Calculated properties

| compound | symmetry | system | method | Debye characteristic temperature from elastic data [K] | expt. |
|---|---|---|---|---|---|
| ordered ScTe0.5S0.5 | P4/mmm, tetragonal | cell parameters taken from Sc2TeSe | PBEsol | 313.6 | - |
| CaIn2Pb | P4/mmm, tetragonal | - | WC | 171.7 | - |
| Ge5Si4C | Imm2 | - | MACE-MPA-0 (machine-learned potential) | 380.4 | - |
| RaAgSF | P4/nmm, tetragonal | - | PBEsol | 223.4 | - |
| BaTaNO2 | P4/mmm, tetragonal | - | r2SCAN | 543.1 | - |
| CaScS2 | R-3m, rhombohedral | - | r2SCAN | 520.7 | - |
| NbC (niobium monocarbide) | Immm, orthorhombic | cell parameters taken from NbB | PBEsol | 764.0 | unstrained NbC (Fm-3m): Debye temperature 761 K (calorimetric, per gram-atom of alloy, low-temperature heat capacity) |
| CaBeAsH | P3m1, trigonal | - | r2SCAN | 529.8 | - |
| Pd2Au3In2 | C2/m, monoclinic | - | HSE06 | 189.9 | - |
| TiS (titanium(II) sulfide) | P-6m2, hexagonal | - | r2SCAN | 657.4 | - |
| Ca2ZrPbO6 | P21/c | - | SevenNet-0 (machine-learned potential) | 452.7 | - |
| ordered Ba0.25Ca0.75O | Cmmm, orthorhombic | - | r2SCAN | 498.9 | - |